Computed values

HSE06 with spin–orbit coupling predicts that cubic K$_2$Pb$_2$O$_3$ (space group I2$_1$3) has a σ/τ at zero doping and T = 900 K of 5.9e-05 ×10¹⁸ per Ω m s. r2SCAN+U+rVV10 predicts that Cs2NiO2 (space group I4/mmm) has an rms displacement of Cs along c at 298 K of 0.148 Å, a u$_{rms}$,⊥c(Cs, 298 K) of 0.144 Å, an rms displacement of Ni along c at 298 K of 0.140 Å, a u$_{rms}$,⊥c(Ni, 298 K) of 0.134 Å, an rms displacement of O along c at 298 K of 0.143 Å and a u$_{rms}$,⊥c(O, 298 K) of 0.170 Å. r2SCAN predicts that hexagonal LaAgO$_2$ (space group P6$_3$/mmc) (at 600 K) has a frequency ω at which the normalized cumulative κ$_L$ of 100 nm grains reaches 50% of 51 cm⁻¹ and a frequency ω at which the normalized cumulative κ$_L$ of 100 nm grains reaches 90% of 169 cm⁻¹. r2SCAN+rVV10 predicts that BaGaAlS4 (space group P4/nbm) (at 600 K) has a frequency ω at which the normalized cumulative κ$_L$ of 100 nm grains reaches 50% of 80 cm⁻¹ and a frequency ω at which the normalized cumulative κ$_L$ of 100 nm grains reaches 90% of 208 cm⁻¹. r2SCAN with spin–orbit coupling gives mobile electrons in trigonal AgZnRhF$_6$ (space group P$\bar{3}$1c) (remark: The electrons are so heavy that they may hop rather than move in bands, which the calculation assumes) a S at carrier concentration 1e+18 cm⁻³ and T = 900 K of -861 uV/K, a S at carrier concentration 1e+19 cm⁻³ and T = 900 K of -662 uV/K, a S at carrier concentration 1e+20 cm⁻³ and T = 900 K of -464 uV/K and a S at carrier concentration 1e+21 cm⁻³ and T = 900 K of -264 uV/K. r2SCAN predicts that tetragonal SrAg$_2$V$_4$O$_{12}$ (space group P4/nbm) (at 300 K) has a third-order anharmonic force in classically sampled thermal configurations as a percent of the harmonic force of 15, a percent of heat-carrying phonon scattering due to four-phonon processes of 16 and a tunnelling contribution as a percentage of thermal conductivity of 34. HSE06 with spin–orbit coupling gives free holes in α-lithium alanate a S at carrier concentration 1e+18 cm⁻³ and T = 600 K of 652 uV/K, a S at carrier concentration 1e+19 cm⁻³ and T = 600 K of 454 uV/K, a S at carrier concentration 1e+20 cm⁻³ and T = 600 K of 259 uV/K and a S at carrier concentration 1e+21 cm⁻³ and T = 600 K of 90 uV/K. r2SCAN predicts that monoclinic LiSm$_2$OsO$_6$ (space group P2$_1$/c) has an rms displacement of Li along the a axis at 298 K of 0.123 Å, a root mean square displacement (RMSD) of Li along the crystallographic b axis at 298 K of 0.135 Å, an rms displacement of Li along c at 298 K of 0.108 Å, an rms displacement of Sm along the a axis at 298 K of 0.076 Å, a root mean square displacement (RMSD) of Sm along the crystallographic b axis at 298 K of 0.068 Å and an rms displacement of Sm along c at 298 K of 0.072 Å.